Simulation summary

r2SCAN+rVV10 run on LaCo2As3 (space group Pmmn) (remark: the magnetic order is undecided) finished: largest atomic moment = 0.97 μB, magnetisation = 0.09 T, size of the spin polarisation at Fermi level = 7 %, lead of parallel spins over the best other order = 1 meV per magnetic atom
r2SCAN+rVV10 run on RuWO6 (space group P2_1) finished: largest atomic moment = 0.83 μB, magnetisation = 0.00 T, size of the spin polarisation at Fermi level = 90 %
r2SCAN+U run on CoGaNbO6 (space group Pna2_1) finished: largest atomic moment = 0.81 μB, magnetisation = 0.00 T, lead of parallel spins over the best other order = -3 meV per magnetic atom
DFT (r2SCAN) run on Ir3O5 (space group Pmn21) (remark: the magnetic order is undecided) finished: largest atomic moment = 0.21 μB, magnetisation = 0.01 T, size of the spin polarisation at Fermi level = 3 %, lead of parallel spins over the best other order = 0.0 meV per magnetic atom